Simulation summary

Formula & Space group & Method & Remark & ΔE$_{mix}$ vs. P4/mmm Ti$_{3}$NbPd$_{2}$ and P4/mmm Ti$_{3}$NbPt$_{2}$ [meV per atom] \\
\hline
Pt$_{3}$PdNb$_{2}$Ti$_{6}$ & #107 & GAM & doubtful: the cell and its end members may not have kept one structure & -5.025 \\